{"compound": "TiN(111), with a full layer of NH in the places of the next N", "system": "Si atom (in Cl3Si; bonded to 3 Cl, and to N of the surface) of the adsorbed product of the step N-H* + SiCl4 → N-SiCl3* + HCl, coverage 1.08 per nm²", "method": "PBEsol ΔSCF on r2SCAN+rVV10 geometries", "remark": "its lab check passed, but had no case like this; an idealized termination; the product may have lower forms", "Si 2p3/2 binding energy (referenced to the Fermi level, calibrated to one measured line) [eV]": 102.68}
{"compound": "SiH2Cl2 adsorbed on bare TiC(100)", "system": "coverage 0.82 per nm², reacted: split into SiH2Cl (on C and Ti) and Cl (on Ti), 1 Si-Cl bond opened", "method": "r2SCAN+rVV10", "remark": "this method missed its lab check; other products may be lower", "reactive adsorption energy relative to the gas-phase molecule (negative = exothermic) [eV]": -1.51}
{"compound": "baddeleyite (ZrO₂)", "system": "fluorine-for-oxygen substitution adjacent to a titanium-for-zirconium substitution (F(O)–Ti(Zr)), charge -1, spin 1, on the O site with 3 Zr at a mean 2.09 Å, about C1 symmetry, nucleus: O with 3 Zr at 2.11 to 2.22 Å and 1 Ti at 2.18 Å, 2.18 Å from the atom with the most spin", "method": "r2SCAN on HSE06 geometries", "remark": "in a test radical the isotropic part was over 25% off the all-electron value", "isotropic hyperfine parameter a for ¹⁷O [MHz]": -0.33, "anisotropic part b of the ¹⁷O hyperfine interaction (A∥ = a_iso + 2b) [MHz]": -1.62}
{"compound": "Si", "space_group": "Fd3̄m", "system": "interstitial palladium atom at a 90° Shockley partial dislocation, Burgers vector 1/6⟨112⟩, line along ⟨110⟩, glide plane (111), core structure: glide set, with the single-period reconstruction, one defect per 15.4 Å of line", "method": "HSE06 on r2SCAN geometries", "remark": "the same calculation in r2SCAN missed its lab check; the clean core has a lower form, which was corrected for", "defect–dislocation interaction energy at defect charge q = 0, with attraction counted as positive [eV]": 0.85}
{"compound": "gas-phase ligand exchange MoO2(acac)2 + AlCl3 → MoO2(acac)Cl + Al(acac)Cl2", "system": "acac: acetylacetonate", "method": "transition-state theory with Eckart tunneling on PBE0-D3(BJ)//ωB97X-D3(BJ)", "remark": "not checked against measurements; in ωB97M-V at 300 °C it's limited by collisions, so only an upper bound; part of the path wasn't followed, so the barrier may be higher; overstated, as the saddle lies below the reactants", "log₁₀[k∞(100 °C)/(cm³ molec⁻¹ s⁻¹)]": -9.6, "log₁₀[k∞(200 °C)/(cm³ molec⁻¹ s⁻¹)]": -9.6, "log₁₀[k∞(300 °C)/(cm³ molec⁻¹ s⁻¹)]": -9.6, "log₁₀[k∞(400 °C)/(cm³ molec⁻¹ s⁻¹)]": -9.6}
{"compound": "clean Cu(100)", "system": "C atom (bonded to 3 H and C; one of 2 alike) of intact adsorbed iPrOH, adsorbed at an areal density of 0.99/nm²", "method": "r2SCAN on r2SCAN+rVV10 geometries", "Bader atomic charge q(C) in the electronic ground state [e]": 0.04}
{"compound": "zincblende GeSi", "system": "rhodium-for-silicon substitution (Rh(Si)), ordered approximant, zero net defect charge, unpaired electrons: 1", "method": "HSE", "remark": "rough, as its electronic state depends on the k-points", "smallest eigenvalue of the on-site force-constant matrix of Rh [eV/Å²]": 12.9, "intermediate principal value of the onsite force-constant tensor Φii of the rhodium atom [eV/Å²]": 12.9, "on-site spring constant k_max of rhodium in the direction of greatest stiffness [eV/Å²]": 15.3}
{"compound": "cubic Y₂O₃", "system": "aluminum-for-yttrium substitution adjacent to a germanium-for-yttrium substitution (Al(Y)–Ge(Y)), charge +1, on the Y site with 6 O at 2.28 Å and the Y site with 6 O at 2.25 to 2.33 Å, atom: O with 1 Ge at 1.78 Å and 2 Y at 2.37 to 2.38 Å, 1.8 Å from the defect", "method": "PBEsol ΔSCF on r2SCAN geometries", "remark": "such values missed their lab check", "O 1s core-level shift relative to the perfect crystal [eV]": 0.76}
{"compound": "gas-phase ion-pair formation e⁻ + VPhCl3 → VPhCl2⁺ (rearranged) + Cl⁻ + e⁻", "method": "PBE0-D3(BJ)//ωB97X-D3(BJ)", "remark": "not checked against measurements", "thermodynamic threshold energy at 0 K [eV]": 7.76}
{"compound": "Hf₀.₇₅Zr₀.₂₅O₂:Ba (Pca2₁, 6.25% cation-site substitution, 3.12% of O sites vacant for charge balance)", "system": "stress-free, single Hf₂₃Zr₇Ba₂O₆₂ special quasirandom structure, collective polarization reversal through the Pbcm intermediate with oxygen crossing the cation planes", "method": "HSE06 on r2SCAN+rVV10 geometries", "calculated electronic band gap (at the transition state) [eV]": 5.12}
{"compound": "reaction Co(tmeda)Cl2* → Co(CH3N(CH2)CH2CH2N(CH3)CH3)Cl2* + H* on Co/Si-terminated CoSi(100) precovered with 14.1 Si per nm²", "system": "1.56 nm² cell, tmeda: tetramethylethylenediamine", "method": "optB88-vdW//rev-vdW-DF2", "remark": "the same calculation in rev-vdW-DF2 missed its lab check on clean surfaces' barriers; the surface itself rearranges; the clean surface was searched harder than the layer; it binds differently on the clean surface", "transition-state energy relative to that on the clean surface, both referenced to the gas phase [eV]": 1.70}
{"compound": "amorphous In-Ga-Zn oxide (In:Ga:Zn = 2:1:1)", "system": "O atom (bonded to 2 In and 2 Ga; 2.38 Å from the defect) at an O vacancy holding one H (charge -1; as H on metal; the missing O was bonded to 1 In, 1 Ga and 1 Zn; nearest metals Zn at 1.5 Å, Ga at 1.8 Å, In at 2.0 Å, Ga at 2.7 Å and Zn at 3.5 Å)", "method": "r²SCAN", "remark": "not checked against measurements; a learned potential made the glass; the structure isn't a minimum in HSE06; it may ionize in a larger cell; metals trap two of the electrons, and in HSE06 such forms are almost never as stable as charge +1; without the cell's charged background, about 0.2 eV higher per unit of positive charge; with the core hole its sign may differ", "initial-state chemical shift of the O 1s binding energy from its mean in the defect-free film [eV]": -0.63, "defect-induced initial-state shift in the O 1s binding energy of the same atom [eV]": -0.52}
{"compound": "In-Ga-Zn oxide (amorphous, 4:1:1 metal atomic ratio)", "system": "In atom (bonded to 6 O and 1 H; to 7 O without the defect; 2.14 Å from the defect) at an O vacancy holding one H (charge -1; as H on metal; the missing O was bonded to 3 In and 1 Zn; nearest metals In at 1.9 Å, Zn at 2.2 Å, In at 2.3 Å, In at 2.5 Å and Ga at 3.2 Å)", "method": "HSE06 on r2SCAN geometries", "remark": "such values missed their lab check, which had only other elements; a learned potential made the glass; it may ionize in a larger cell; metals trap two of the electrons, and in HSE06 such forms are almost never as stable as charge +1", "C_Q(¹¹⁵In) [MHz]": -233}
{"compound": "unsupported 8-cation-layer (011) slab cleaved from ferroelectric o-Hf₀.₅Zr₀.₅O₂ (Pca21)", "system": "P ∥ c, alternating Hf/Zr planes, 1×2 cell, 3 OH⁻ (+ face) and 3 H⁺ (− face) adsorbed per 75 Å²", "method": "r2SCAN+rVV10", "remark": "not checked against measurements; it may have no barrier to the lower form; only metastable", "interlayer spacing between cation layers 1 and 2 (numbered from the positively polarized surface) [Å]": 1.527, "interlayer spacing between cation layers 2 and 3 (numbered from the positively polarized surface) [Å]": 1.899, "interlayer spacing between cation layers 3 and 4 (numbered from the positively polarized surface) [Å]": 1.727, "interlayer spacing between cation layers 4 and 5 (numbered from the positively polarized surface) [Å]": 1.771, "interlayer spacing between cation layers 5 and 6 (numbered from the positively polarized surface) [Å]": 1.740, "interlayer spacing between cation layers 6 and 7 (numbered from the positively polarized surface) [Å]": 1.837}
{"compound": "Ca+Si co-substituted rocksalt Al₀.₇₅Sc₀.₂₅N (cation-site fractions: 2.08% Ca, 2.08% Si)", "system": "fully relaxed Al₃₄Sc₁₂SiCaN₄₈ supercell, one special quasi-random structure", "method": "r2SCAN+rVV10", "effective number of nearest neighbors of Si": 6.0, "mean bond distance of Si to its bonded neighbours [Å]": 1.965, "effective number of nearest neighbors of N": 5.8, "mean bond distance of N to its bonded neighbours [Å]": 2.078}
{"compound": "B diffusion along the Σ17 (530)[001] symmetric tilt grain boundary in bcc Mo", "method": "RPBE", "remark": "the same calculation in r2SCAN missed its lab check", "interstitial B migration energy along [001] [eV]": 2.37, "interstitial B migration energy along [35̄0] [eV]": 2.44}